Calculated properties

adsorbate-free W(110), one impact of a neutral 50 eV Ar atom, incident at 30° from the normal, on a line that passes 0.55 Å from W at the top and 0.63 Å from W 2.1 Å below the top, slab at 0 K, at the moment of the greatest force on the projectile; r2SCAN (remark: not checked against measurements; one trajectory, not a mean); potential energy V (zero for the slab at rest with the projectile far away) 34.75 eV
hydroxylated α-cristobalite SiO2(101) surface (4.9 ≡Si–OH per nm²) with HCl added at 2.5 per nm², one impact of a neutral 50 eV Ar atom, incident along the normal, on a line that passes 1.64 Å from O 0.3 Å below the top and 1.97 Å from H at the top, slab at 0 K, at the moment of the greatest force on the projectile; r²SCAN+rVV10 on r²SCAN geometries (remark: not checked against measurements; one trajectory, not a mean); potential energy V (zero for the slab at rest with the projectile far away) 21.98 eV
Si(100)-(2×1), with one Cl on each dimer atom, one impact of a neutral 50 eV Ar atom, incident at 30° from the normal, on a line that passes 1.64 Å from Cl 1.9 Å above the top and 1.67 Å from Si at the top, slab at 0 K, at the moment of the greatest force on the projectile; PBEsol on r²SCAN geometries (remark: not checked against measurements; one trajectory, not a mean); potential energy V (zero for the slab at rest with the projectile far away) 21.52 eV
initially bare TiN(100), after 11.2 exchanges per nm² of N for 2 O, one impact of a neutral 25 eV Ar atom, incident along the normal, on a line that passes 1.72 Å from O 0.4 Å above the top and 1.61 Å from O 0.2 Å above the top, slab at 0 K, at the moment of the greatest force on the projectile; r²SCAN+rVV10 on r²SCAN geometries (remark: not checked against measurements; one trajectory, not a mean); potential energy V (zero for the slab at rest with the projectile far away) 13.08 eV
hydroxylated monoclinic HfO2(-111), with 2.3 terminal OH and 2.3 bridging OH per nm², after 4.6 exchanges per nm² of OH for F, one impact of a neutral 25 eV Ar atom, incident along the normal, aimed at a point 0.1 Å from the highest Hf atom, on a line that passes 1.88 Å from F 0.6 Å above the top and 0.10 Å from Hf 0.4 Å below the top, slab at 0 K, at the moment of the greatest force on the projectile; r2SCAN (remark: not checked against measurements; one trajectory, not a mean); potential energy V (zero for the slab at rest with the projectile far away) 20.72 eV